First-principles data

Task: estimate the r²SCAN result for the (110) face of AgInZrF8 (space group Cc).
Answer: surface energy γ 0.39 J m⁻²

Q: What does r²SCAN give for the (110) surface of LiBa2OsO6 (space group Fm-3m)?
A: The surface energy γ is 0.70 J m⁻².

Task: estimate the PBEsol result for the (112) face of ordered Sn0.5Si0.5O2 (space group Cmcm).
Answer: surface energy γ 0.94 J m⁻²

Task: estimate the r²SCAN+rVV10 result for the (0001) face of NiPtTe2 (space group R3m) (no spin).
Answer: surface energy γ 0.31 J m⁻²

Q: What does r²SCAN give for the (10-10) face of LaAl3C3 (space group P63/mmc)?
A: The surface energy γ is 1.36 J m⁻².

Task: estimate the r²SCAN result for the (10-14) face of LaAcCoAlO6 (space group R3) (no spin).
Answer: surface energy γ 1.63 J m⁻²

Q: What does r²SCAN give for the (10-11) surface of Pt7IrO15F (space group P32)?
A: The surface energy γ is 1.52 J m⁻².

Task: estimate the r²SCAN result for the (310) face of AlSbO4 (aluminum antimonate) (space group I41md) (remark: may be polar).
Answer: surface energy γ 1.68 J m⁻²

Task: estimate the r²SCAN result for the (0001) face of TiTaN3 (space group R-3).
Answer: surface energy γ 0.94 J m⁻²

Q: What does r²SCAN give for the (101) face of Sb2O(SO4)(TeO3) (space group P-1)?
A: The surface energy γ is 0.45 J m⁻².

Task: estimate the r²SCAN result for the (101) face of ordered PdHg0.75Cd0.25 (space group I4/mmm).
Answer: surface energy γ 1.04 J m⁻²

Task: estimate the r²SCAN result for the (110) face of Gd3CuO6 (space group P-1).
Answer: surface energy γ 0.91 J m⁻²